DFT results

Calculations on an O atom (bonded to 2 In, 1 Ga and 1 Zn; 3.76 Å from the defect) at an O vacancy holding two H (charge +2; as one H on metal and a hydroxyl; the missing O was bonded to 2 Ga and 1 Zn; nearest metals Ga at 1.8 Å, Zn at 1.9 Å, Ga at 2.4 Å, In at 2.8 Å and Zn at 3.6 Å) in amorphous InGaZnO4 (cooled at 270 K/ps) with LAK on r2SCAN geometries (remark: such values missed their lab check; a learned potential made the glass; includes a lasting rearrangement of the glass) yield a quadrupole coupling C_Q of ¹⁷O of -3.03 MHz.